Calculated properties

gas-phase reaction Hf(MeCp)2Me(OMe) + NH3 → Hf(MeCp)2Me(NH2) + MeOH by CCSD(T)//PBE0-D3(BJ) (remark: not checked against measurements) → ΔH(298 K) of reaction 66.0 kJ mol⁻¹
the gas-phase reaction Hf(NiPr2)4 → Hf(NHiPr)(NiPr2)3 + propene by ωB97M(2)//PBE0-D3(BJ) (remark: not checked against measurements) → ΔH(298 K) of reaction 28.8 kJ mol⁻¹
insertion channel of the gas-phase SiH$_2$ + VCl$_4$ reaction leading to V(SiH$_2$Cl)Cl$_3$ by PBE0-D3(BJ)//ωB97X-D3(BJ) (remark: the same calculation in ωB97M-V missed its lab check on transition metals' reaction enthalpies) → molar reaction enthalpy Δ$_r$H at T = 298 K -226.5 kJ mol⁻¹
the gas-phase reaction Rh2Cl2(PF3)4 → Rh2Cl2(PF3)3 + PF3 by optB88-vdW//PBE0-D3(BJ) (remark: not checked against measurements) → enthalpy change for the reaction at 298 K 194.9 kJ mol⁻¹
gas-phase reaction Al(C2H5)Cl2 → Al(C2H5)Cl + Cl by r2SCAN+rVV10//PBE0-D3(BJ) (remark: not checked against measurements) → enthalpy change for the reaction at 298 K 488.6 kJ mol⁻¹
gas-phase reaction Co(Me-amd)2 → Co(Me-amd)(CH3) + CH3NCNCH3, Me-amd: N,N'-dimethylacetamidinate by r2SCAN-D4//PBE0-D3(BJ) (remark: not checked against measurements; a ground state's spin is unsure) → enthalpy change for the reaction at 298 K 226.3 kJ mol⁻¹
the gas-phase reaction Zn(acac)2 + HF → ZnF(acac) + Hacac, acac: acetylacetonato by ωB97M(2)//PBE0-D3(BJ) (remark: not checked against measurements) → ΔH(298 K) of reaction 63.8 kJ mol⁻¹
the gas-phase reaction Te(NMe2)2 → TeH(NMe2) + MeN=CH2 by ωB97M-V//PBE0-D3(BJ) (remark: not checked against measurements) → ΔH(298 K) of reaction 68.5 kJ mol⁻¹, reaction Gibbs free energy at 298 K and 1 bar 16 kJ mol⁻¹, reaction Gibbs free energy at 500 K and 1 bar -22 kJ mol⁻¹, reaction Gibbs free energy at 700 K and 1 bar -60 kJ mol⁻¹
gas-phase reaction MoOF4 + B(OH)(OSiH3)2 → Mo(OB(OSiH3)2)(OH)F4, second reactant: a molecular model of boron's hydroxyl; surface modeled: silica by PBE0-D3(BJ)//ωB97X-D3(BJ) (remark: not checked against measurements) → molar reaction enthalpy Δ$_r$H at T = 298 K 28.2 kJ mol⁻¹
insertion channel of the gas-phase SiF$_2$ + In(CH$_3$)$_3$ reaction leading to In(SiF$_2$CH$_3$)(CH$_3$)$_2$ by CCSD(T)//ωB97X-D3(BJ) → molar reaction enthalpy Δ$_r$H at T = 298 K -174.6 kJ mol⁻¹
gas-phase reaction CH3C(O)CHCO → OCCHCO + CH3 by r2SCAN+rVV10//PBE0-D3(BJ) (remark: not checked against measurements) → enthalpy change for the reaction at 298 K 318.3 kJ mol⁻¹
gas-phase reaction HfCpCl3 + cyclo[NHSiH2NHSiH2] → Hf(cyclo[NSiH2NHSiH2])Cl3 + CpH, second reactant: a molecular model of a silazane ring of two Si; surface modeled: silicon nitride by r2SCAN-D4//ωB97X-D3(BJ) (remark: not checked against measurements; a structure keeps a stray imaginary mode) → molar reaction enthalpy Δ$_r$H at T = 298 K 58.9 kJ mol⁻¹
gas-phase reaction MoF3 → MoF2 + F by CCSD(T)//PBE0-D3(BJ) → enthalpy change for the reaction at 298 K 521.4 kJ mol⁻¹
gas-phase protolysis Mo(CH2CHCH2)Cp(CO)2 + HCOOH → Mo(CH2CHCH2)(HCOO)(CO)2 + CpH by r2SCAN-D4//ωB97X-D3(BJ) (remark: the same calculation in ωB97M-V missed its lab check on transition metals' reaction enthalpies) → molar reaction enthalpy Δ$_r$H at T = 298 K 93.6 kJ mol⁻¹
Si(OCH$_3$)$_4$ + SiH$_4$ → CH$_3$OSi(OCH$_3$)(SiH$_3$)OCH$_3$ + CH$_3$OH (silylation, gas phase) by PBE0-D3(BJ)//ωB97X-D3(BJ) (remark: not checked against measurements) → molar reaction enthalpy Δ$_r$H at T = 298 K 119.4 kJ mol⁻¹
abstraction reaction Al(CH$_3$)$_2$Cl + CH$_3$ → Al(CH$_3$)$_2$ + CH$_3$Cl in the gas phase by PBE0-D3(BJ)//ωB97X-D3(BJ) → molar reaction enthalpy Δ$_r$H at T = 298 K 152.1 kJ mol⁻¹